Calculated properties

La3Co3Sb in P63/m | DFT-r2SCAN (remark: doubtful) | lowest optical phonon frequency at Γ (imaginary shown as negative) -234.3 cm^-1
monoclinic SnGe4S2Te3 in Cm, #8, O substitutional on S (3-fold site), 1 in 6 | optB88-vdW (remark: doubtful: it includes the strain energy of another functional's geometry) | substitutional energy -1.13 eV
trigonal InAl5AsSb5 in P3m1, #156, Ge substitutional on Al (site 1 of 5), 1 in 20 | DFT-r2SCAN | unit cell dimension a 4.373 Å | lattice parameter c 21.30 Å | average bond length at the dopant site (4 nearest neighbors) 2.723 Å | lattice volume change on a per-atom basis 0.435 %
CsZn4P2As in P4/mmm, neutral As vacancy, 32-atom cell, from the pure elements | DFT-PBEsol (remark: doubtful) | defect formation energy 1.61 eV
orthorhombic LiCNS in Pnma, #62, (010) surface, 9.1 Å film | N12-SX | EA 1.59 eV
tetragonal Hf2Co2In in P4/mbm, #127 | DFT-HSE06 | electronic density of states near the Fermi level (within about 0.2 eV) 0.402 states/eV per atom
ZrFeSb in P63mc, (10-10) surface, 11.2 Å film | DFT-PBEsol | electronic density of states near the Fermi level (within about 0.2 eV) 0.968 states/eV per atom | spin polarisation in the vicinity of the Fermi level -19.07 % | highest spin magnetic moment among all atomic sites 2.472 μ_B
orthorhombic Ba5SbP2 in Fmmm, #69, neutral Ba vacancy (4-fold site), 32-atom cell, from the pure elements | SevenNet-0 (machine-learned potential) | defect formation energy 0.96 eV
YTi2Co2 in I4/mmm, (100) surface, 12.3 Å film | DFT-HSE06 | electronic density of states near the Fermi level (within about 0.2 eV) 0.709 states/eV per atom
tetragonal TlCuS in P4/nmm, #129, freestanding sheet, 1 layer | DFT-HSE06 | ionisation energy 3.62 eV
cubic NpB12 in Fm-3m, #225, C substitutional on B, 2.08% C | DFT-PBEsol | spin polarisation in the vicinity of the Fermi level 44.78 %
Pd7SnP2Te2 in I4/mmm | DFT-r2SCAN | unit cell dimension a 3.942 Å | lattice parameter c 28.71 Å
monoclinic Ge2SbPTe6 in Pm, #6 | revTPSS (remark: doubtful: it includes the strain energy of another functional's geometry) | formation energy referenced to the P21/m phases of GeSbTe3 and GePTe3 12.55 meV atom⁻¹
tetragonal Al2CO in I-42d, #122 | TM | calculated largest energy gap near the Fermi level 1.842 eV | calculated gap between the highest occupied and lowest unoccupied levels 1.842 eV
rhombohedral Pb4S2SeTe in R-3m, #166, (10-10) surface, 6.2 Å film | DFT-HSE06 | average nearest-neighbour interatomic distance 2.764 Å | geometric slab thickness excluding atomic radii 6.689 Å | minimum atomic pair distance r_min 2.534 Å
L12 Ni3Fe in Pm-3m, Cd substituting for Ni, 1 in 24 | DFT-r2SCAN (remark: doubtful: it includes the strain energy of another functional's geometry) | substitutional energy 1.56 eV